| Formula | Symmetry | System | Method | Remark | Result |
|---|---|---|---|---|---|
| CrCo2Ge | P4/mmm, No. 123 | - | PBEsol+DMFT | - | largest paramagnetic-state d-shell local moment at long times 2.906 μB; largest unscreened (instantaneous) d-shell local moment 3.288 μB |
| VMnFeGa | P-43m, No. 215 | - | PBEsol+DMFT | - | largest paramagnetic-state d-shell local moment at long times 0.693 μB; largest unscreened (instantaneous) d-shell local moment 2.057 μB; quasiparticle mass renormalisation 1.628 |
| CrTa4NbB6 | P2/m, No. 10 | - | PBEsol+DMFT | - | largest paramagnetic-state d-shell local moment at long times 0.345 μB; largest unscreened (instantaneous) d-shell local moment 1.908 μB; quasiparticle mass renormalisation 1.152 |
| SrCuSe2 | Cmcm | - | PBEsol+DMFT | - | largest paramagnetic-state d-shell local moment at long times 0.011 μB; largest unscreened (instantaneous) d-shell local moment 0.424 μB; quasiparticle mass renormalisation 1.005 |
| HfPd9Si2 | P4/mmm, No. 123 | - | PBEsol+DMFT | - | largest paramagnetic-state d-shell local moment at long times 0.017 μB; largest unscreened (instantaneous) d-shell local moment 0.703 μB; quasiparticle mass renormalisation 1.010 |
| YRh2Al2 | I4/mmm, No. 139 | in the unit cell of YCo2Al2 | PBEsol+DMFT | - | largest paramagnetic-state d-shell local moment at long times 0.045 μB; largest unscreened (instantaneous) d-shell local moment 1.095 μB; quasiparticle mass renormalisation 1.031 |
| Co5CuAl4 | P4/mmm, No. 123 | - | PBEsol+DMFT | - | largest paramagnetic-state d-shell local moment at long times 0.320 μB; largest unscreened (instantaneous) d-shell local moment 1.397 μB; quasiparticle mass renormalisation 1.531 |
| La2Ni4P3 | I-4m2, No. 119 | - | PBEsol+DMFT | - | largest paramagnetic-state d-shell local moment at long times 0.040 μB; largest unscreened (instantaneous) d-shell local moment 0.997 μB; quasiparticle mass renormalisation 1.173 |
| Mo5Al2C3 | R-3m, No. 166 | in the unit cell of Cr5Al2C3 | PBEsol+DMFT | - | largest paramagnetic-state d-shell local moment at long times 0.117 μB; largest unscreened (instantaneous) d-shell local moment 1.725 μB; quasiparticle mass renormalisation 1.085 |
| Ti2NbCu6Al3 | P4/mmm, No. 123 | -0.5% (001) biaxial strain | PBEsol+DMFT | - | largest paramagnetic-state d-shell local moment at long times 0.439 μB; largest unscreened (instantaneous) d-shell local moment 1.758 μB; quasiparticle mass renormalisation 1.325 |
| C4H10Br2CuN10 | P-1 | - | PBEsol+DMFT | doubtful: the run may have ended in a false, metastable or unconverged electronic or spin state | largest paramagnetic-state d-shell local moment at long times 0.582 μB; largest unscreened (instantaneous) d-shell local moment 0.785 μB |
| ZrCo5 | F-43m, No. 216 | [111] axis strained uniaxially by -2.4% | PBEsol+DMFT | - | largest paramagnetic-state d-shell local moment at long times 1.381 μB; largest unscreened (instantaneous) d-shell local moment 1.771 μB |
| ZnNi5 | Cmmm, No. 65 | - | PBEsol+DMFT | - | largest paramagnetic-state d-shell local moment at long times 0.257 μB; largest unscreened (instantaneous) d-shell local moment 1.013 μB; quasiparticle mass renormalisation 2.087 |
| Nb4GaC2 | R-3m, No. 166 | [11-20] axis strained uniaxially by -1% | PBEsol+DMFT | - | largest paramagnetic-state d-shell local moment at long times 0.100 μB; largest unscreened (instantaneous) d-shell local moment 1.697 μB; quasiparticle mass renormalisation 1.086 |
| Ba4NiBiO8 | Cmmm, No. 65 | [001] axis strained uniaxially by +1.5% | PBEsol+DMFT | - | largest paramagnetic-state d-shell local moment at long times 0.611 μB; largest unscreened (instantaneous) d-shell local moment 1.312 μB; quasiparticle mass renormalisation 2.415 |
| barium nickel niobate (Ba3NiNb2O9) | P-3m1, No. 164 | [11-20] axis strained uniaxially by -1.5% | PBEsol+DMFT | - | largest paramagnetic-state d-shell local moment at long times 1.865 μB; largest unscreened (instantaneous) d-shell local moment 1.908 μB |